Calculated properties

| crystal | space group | functional | mean Bader basin volume (Ba) [Å³] | mean Bader basin volume (Ni) [Å³] | mean Bader basin volume (Br) [Å³] |
|---|---|---|---|---|---|
| Ba2NiBr6 | P21/c | r2SCAN+U+rVV10 | 26.8 | 11.3 | 35.4 |